- hafnium(III) nitride (P63/mmc, no. 194), at 10 GPa: DFT-PBEsol lowest optical phonon at the zone centre (negative if imaginary) 141.9 cm⁻¹
- C3Ge2Sn5 (P3m1, no. 156): DFT-PBE density 6.035 g/cm³, mean distance to the nearest neighbour 2.380 Å, lattice constant a 3.602 Å, lattice constant c 18.98 Å, mean distance from the Sn site to its first shell of neighbours 2.743 Å
- cesium manganese cobalt fluoride Cs2MnCoF6 (P4/mmm, no. 123): PBE+U largest spin moment on one atom 4.680 μB
- ruthenium palladium nickel germanide RuPd2NiGe2 (P-4m2, no. 115), +1% biaxial strain in the (001) plane: DFT-r2SCAN density of states within about 0.2 eV of the Fermi level 0.698 states/eV per atom, energy relative to the unstrained cell 1.372 meV/atom, mean in-plane stress, positive in tension 1.579 GPa